DFT-r2SCAN run on GaHfMg (space group P63/mmc, No. 194) finished: plasma frequency = 3.73 eV, rms Fermi velocity = 5.76 ×10⁵ m/s, resistivity times mean free path = 21.7 ×10⁻¹⁶ Ω m², lowest plasma frequency = 2.47 eV, highest plasma frequency = 5.44 eV, resistivity times mean free path along best axis = 11.1 ×10⁻¹⁶ Ω m²